When monoclinic Cl$_6$PuRb$_2$Tl in P2$_1$/c is calculated with r2SCAN+U, the atomic volume is 35 Å^3/atom.